DFT results

compound	symmetry	method	result	experiment
YAgSe2	P-3m1	r2SCAN meta-GGA	high-frequency dielectric constant ε∞ 8.64	-
BeSnF4	P21	r2SCAN meta-GGA	high-frequency dielectric constant ε∞ 2.52; lowest zone-centre optical mode frequency 47 cm-1; ω_max(Γ) with LO–TO splitting 925 cm-1	-
TlNbOI4	C2	r2SCAN meta-GGA	high-frequency dielectric constant ε∞ 7.41	-
KBeF3	Cmc21	r2SCAN meta-GGA	high-frequency dielectric constant ε∞ 1.83	-
BaMg(O2)2	I41/amd	r2SCAN meta-GGA	high-frequency dielectric constant ε∞ 3.33; lowest zone-centre optical mode frequency -319 cm-1; ω_max(Γ) with LO–TO splitting 1029 cm-1	-
ordered K0.5Na0.5N3	P4/nbm	r2SCAN meta-GGA	high-frequency dielectric constant ε∞ 2.58; minimum optical vibrational frequency 94 cm-1; ω_max(Γ) with LO–TO splitting 2180 cm-1; 1/ε∞ − 1/ε_0 0.233	-
Li2CuAs	F-43m	r2SCAN meta-GGA	high-frequency dielectric constant ε∞ 13.06	-
fluorite CaF2	-	r2SCAN meta-GGA	high-frequency dielectric constant ε∞ 2.19; minimum optical vibrational frequency 262 cm-1; phonon ω_max 476 cm-1	electronic permittivity 2.056 (at visible frequencies)
YPaPoO6	C2/m	r2SCAN meta-GGA	high-frequency dielectric constant ε∞ 5.91; lowest zone-centre optical mode frequency -75 cm-1; ω_max(Γ) with LO–TO splitting 629 cm-1	-
Li10MgSn6F36	P312	r2SCAN meta-GGA	high-frequency dielectric constant ε∞ 1.74	-
LuScW2N6	C2/c	r2SCAN meta-GGA	high-frequency dielectric constant ε∞ 7.12	-
Ca4GeN4	P21/c	r2SCAN meta-GGA	high-frequency dielectric constant ε∞ 5.48; lowest zone-centre optical mode frequency 92 cm-1; ω_max(Γ) with LO–TO splitting 703 cm-1	-